[r2SCAN] orthorhombic SrMg₇Al₅ (space group Imm2): imaginary part of the dielectric constant due to interband transitions at 3 eV = 8.0, imaginary part of the dielectric constant due to interband transitions at 5 eV = 1.8
[r2SCAN] tetragonal V₅Mo₂Al (space group I4/mmm): imaginary part of the dielectric constant due to interband transitions at 0.5 eV = 63, imaginary part of the dielectric constant due to interband transitions at 0.75 eV = 66, imaginary part of the dielectric constant due to interband transitions at 1 eV = 71, imaginary part of the dielectric constant due to interband transitions at 1.25 eV = 44, imaginary part of the dielectric constant due to interband transitions at 1.5 eV = 37, imaginary part of the dielectric constant due to interband transitions at 2 eV = 23
[r2SCAN+rVV10] orthorhombic BiIn₂S₄ (space group Imma): imaginary part of the dielectric constant due to interband transitions at 0.5 eV = 5.3, imaginary part of the dielectric constant due to interband transitions at 0.75 eV = 2.9, imaginary part of the dielectric constant due to interband transitions at 1 eV = 1.6, imaginary part of the dielectric constant due to interband transitions at 1.25 eV = 1.4, imaginary part of the dielectric constant due to interband transitions at 1.5 eV = 1.9, imaginary part of the dielectric constant due to interband transitions at 2 eV = 2.3
[r2SCAN] rhombohedral Y₈AsP₄S₃ (space group R3̄m): imaginary part of the dielectric constant due to interband transitions at 3 eV = 7.1, imaginary part of the dielectric constant due to interband transitions at 5 eV = 7.8
[r2SCAN] orthorhombic Sc₇SiS₅ (space group Cmcm): imaginary part of the dielectric constant due to interband transitions at 3 eV = 4.8, imaginary part of the dielectric constant due to interband transitions at 5 eV = 5.8
[r2SCAN] tetragonal Ni₅GeP (space group P4/mmm): imaginary part of the dielectric constant due to interband transitions at 3 eV = 8.3, imaginary part of the dielectric constant due to interband transitions at 5 eV = 7.5
[r2SCAN] cubic ZrPtCuZn (space group F4̄3m): imaginary part of the dielectric constant due to interband transitions at 0.5 eV = 52, imaginary part of the dielectric constant due to interband transitions at 0.75 eV = 35, imaginary part of the dielectric constant due to interband transitions at 1 eV = 25, imaginary part of the dielectric constant due to interband transitions at 1.25 eV = 27, imaginary part of the dielectric constant due to interband transitions at 1.5 eV = 19, imaginary part of the dielectric constant due to interband transitions at 2 eV = 7.6
[r2SCAN] orthorhombic Pd₈GeSb₂ (space group Immm): imaginary part of the dielectric constant due to interband transitions at 3 eV = 10, imaginary part of the dielectric constant due to interband transitions at 5 eV = 6.6
[r2SCAN+rVV10] trigonal InSnSb (space group P3m1): imaginary part of the dielectric constant due to interband transitions at 0.5 eV = 56, imaginary part of the dielectric constant due to interband transitions at 0.75 eV = 60, imaginary part of the dielectric constant due to interband transitions at 1 eV = 76, imaginary part of the dielectric constant due to interband transitions at 1.25 eV = 88, imaginary part of the dielectric constant due to interband transitions at 1.5 eV = 51, imaginary part of the dielectric constant due to interband transitions at 2 eV = 24
[r2SCAN] Cu3TeS2 (space group C2/m): imaginary part of the dielectric constant due to interband transitions at 3 eV = 3.1, imaginary part of the dielectric constant due to interband transitions at 5 eV = 8.5
[r2SCAN] monoclinic La₃RhAuO (space group P2₁/m): imaginary part of the dielectric constant due to interband transitions at 0.5 eV = 56, imaginary part of the dielectric constant due to interband transitions at 0.75 eV = 36, imaginary part of the dielectric constant due to interband transitions at 1 eV = 26, imaginary part of the dielectric constant due to interband transitions at 1.25 eV = 22, imaginary part of the dielectric constant due to interband transitions at 1.5 eV = 17, imaginary part of the dielectric constant due to interband transitions at 2 eV = 11
[r2SCAN] orthorhombic Ni₂PdAs (space group Cmcm): imaginary part of the dielectric constant due to interband transitions at 0.5 eV = 49, imaginary part of the dielectric constant due to interband transitions at 0.75 eV = 47, imaginary part of the dielectric constant due to interband transitions at 1 eV = 36, imaginary part of the dielectric constant due to interband transitions at 1.25 eV = 30, imaginary part of the dielectric constant due to interband transitions at 1.5 eV = 25, imaginary part of the dielectric constant due to interband transitions at 2 eV = 16
[r2SCAN] hexagonal Zr₆CuSb₂ (space group P6̄2m): imaginary part of the dielectric constant due to interband transitions at 3 eV = 12, imaginary part of the dielectric constant due to interband transitions at 5 eV = 8.9
[r2SCAN] tetragonal Y₃Cu₄As₄O₂ (space group I4/mmm): imaginary part of the dielectric constant due to interband transitions at 3 eV = 9.2, imaginary part of the dielectric constant due to interband transitions at 5 eV = 7.7
[r2SCAN] tetragonal CrRuGa (space group I4mm): imaginary part of the dielectric constant due to interband transitions at 0.5 eV = 25, imaginary part of the dielectric constant due to interband transitions at 0.75 eV = 18, imaginary part of the dielectric constant due to interband transitions at 1 eV = 25, imaginary part of the dielectric constant due to interband transitions at 1.25 eV = 22, imaginary part of the dielectric constant due to interband transitions at 1.5 eV = 24, imaginary part of the dielectric constant due to interband transitions at 2 eV = 30
[r2SCAN+rVV10] trigonal BaSrPt (space group P3m1): imaginary part of the dielectric constant due to interband transitions at 0.5 eV = 32, imaginary part of the dielectric constant due to interband transitions at 0.75 eV = 28, imaginary part of the dielectric constant due to interband transitions at 1 eV = 21, imaginary part of the dielectric constant due to interband transitions at 1.25 eV = 16, imaginary part of the dielectric constant due to interband transitions at 1.5 eV = 12, imaginary part of the dielectric constant due to interband transitions at 2 eV = 6.4
[r2SCAN] tetragonal LaNi₂RuB (space group P4/mmm): imaginary part of the dielectric constant due to interband transitions at 0.5 eV = 21, imaginary part of the dielectric constant due to interband transitions at 0.75 eV = 26, imaginary part of the dielectric constant due to interband transitions at 1 eV = 27, imaginary part of the dielectric constant due to interband transitions at 1.25 eV = 27, imaginary part of the dielectric constant due to interband transitions at 1.5 eV = 26, imaginary part of the dielectric constant due to interband transitions at 2 eV = 26
[r2SCAN] orthorhombic Ca₃Ag₄Sn₄ (space group Immm): imaginary part of the dielectric constant due to interband transitions at 3 eV = 11, imaginary part of the dielectric constant due to interband transitions at 5 eV = 5.1
[r2SCAN] orthorhombic WAlSi (space group Fdd2): imaginary part of the dielectric constant due to interband transitions at 3 eV = 15, imaginary part of the dielectric constant due to interband transitions at 5 eV = 21
[r2SCAN] Ca2Pt7Si12 (space group P-3): imaginary part of the dielectric constant due to interband transitions at 0.5 eV = 53, imaginary part of the dielectric constant due to interband transitions at 0.75 eV = 41, imaginary part of the dielectric constant due to interband transitions at 1 eV = 31, imaginary part of the dielectric constant due to interband transitions at 1.25 eV = 26, imaginary part of the dielectric constant due to interband transitions at 1.5 eV = 21, imaginary part of the dielectric constant due to interband transitions at 2 eV = 20
[r2SCAN] orthorhombic HoAlGe (space group Cmcm): imaginary part of the dielectric constant due to interband transitions at 3 eV = 19, imaginary part of the dielectric constant due to interband transitions at 5 eV = 10
[r2SCAN] Y2NiIn2Sn4 (space group Cmmm): imaginary part of the dielectric constant due to interband transitions at 3 eV = 17, imaginary part of the dielectric constant due to interband transitions at 5 eV = 7.1
[r2SCAN] Ag3Zn8Ga2 (space group R-3m): imaginary part of the dielectric constant due to interband transitions at 3 eV = 11, imaginary part of the dielectric constant due to interband transitions at 5 eV = 3.0
[r2SCAN] tetragonal CoRhP (space group P4/nmm): imaginary part of the dielectric constant due to interband transitions at 0.5 eV = 54, imaginary part of the dielectric constant due to interband transitions at 0.75 eV = 37, imaginary part of the dielectric constant due to interband transitions at 1 eV = 20, imaginary part of the dielectric constant due to interband transitions at 1.25 eV = 12, imaginary part of the dielectric constant due to interband transitions at 1.5 eV = 13, imaginary part of the dielectric constant due to interband transitions at 2 eV = 18